According to HSE06 on r2SCAN geometries, an In atom (bonded to 5 O at 2.05 to 2.18 Å) in amorphous phase of In-Ga-Zn-O with 2:1:1 cation stoichiometry (sample 3, generated by quenching, no defect introduced) (remark: such values missed their lab check, which had only other elements; a learned potential made the glass) has a nuclear quadrupole interaction constant C_Q(¹¹⁵In) of -256 MHz.
According to HSE06, Sb on Cd's site in zinc-blende CdS (F-43m) (remark: a charge may not be stable) has a photoluminescence linewidth at 300 K for recombination of a conduction-band electron with the defect in charge state +2 of 0.42 eV.